glassy InGaZnO₄, Zn atom (bonded to 4 O; 3.79 Å from the defect) at an O vacancy holding one H (charge -1; as H on metal; the missing O was bonded to 1 In, 1 Ga and 1 Zn; nearest metals Ga at 1.4 Å, In at 1.7 Å, Zn at 2.2 Å, Zn at 3.3 Å and In at 3.5 Å)
functional: HSE06 on r2SCAN geometries
remark: such values missed their lab check; a learned potential made the glass; metals trap two of the electrons, and in HSE06 such forms are almost never as stable as charge +1
⁶⁷Zn quadrupole coupling C_Q (eQV_zz/h): 17.6 MHz